First-principles data

We ran r2SCAN+rVV10 on tetragonal AgBa2Te4 in P-4m2, No. 115 and found that its avg. Bader charge (Ag) is 0.00 e, its avg. Bader charge (Ba) is 1.37 e and its avg. Bader charge (Te) is -0.68 e.
When triclinic AsInSSe3 in P1, No. 1 is calculated with r2SCAN+rVV10, the volume is 27.8 Å³/atom.
When monoclinic RhY8Zn2 in C2/m, No. 12 is calculated with r²SCAN, the elastic stiffness constant C44 is 34.3 GPa, the elastic stiffness constant C55 is 6.0 GPa, the elastic stiffness constant C66 is 38.5 GPa, the elastic stiffness constant C15 is -0.3 GPa, the elastic stiffness constant C25 is 2.1 GPa and the elastic stiffness constant C35 is -6.6 GPa.
When monoclinic AsCd2Cl2 in P21/c, No. 14 is calculated with r2SCAN+rVV10, the elastic stiffness constant C46 is 1.5 GPa.
We ran r²SCAN on rhombohedral Cu5Zn12Zr2 in R-3m, No. 166 and found that its interband imaginary permittivity ε″ at 0.5 eV is 134, its interband imaginary permittivity ε″ at 0.75 eV is 73, its interband imaginary permittivity ε″ at 1 eV is 45, its interband imaginary permittivity ε″ at 1.25 eV is 29, its interband imaginary permittivity ε″ at 1.5 eV is 20 and its interband imaginary permittivity ε″ at 2 eV is 15.
We ran r²SCAN on tetragonal Hf4MnRh3 in P4/mmm, No. 123 and found that its modulus of elasticity in shear is 63.4 GPa, its E is 171 GPa, its lateral contraction ratio ν is 0.35, its ρ_calc is 13.3 g/cm³, its modulus of hydrostatic compression is 187 GPa and its universal elastic anisotropy index is 0.18.
When hexagonal CoO3Ra in P63/mmc, No. 194 is calculated with r2SCAN+U, the hole effective mass m_h* in the (001) plane is 1.9 m0 and the effective hole mass along the crystallographic c axis is 3.5 m0.
We ran r2SCAN+U+rVV10 on tetragonal Br5K3Mn in I4/mcm, No. 140 and found that its E_hull is 33 meV per atom and its ρ_calc is 3.33 g/cm³.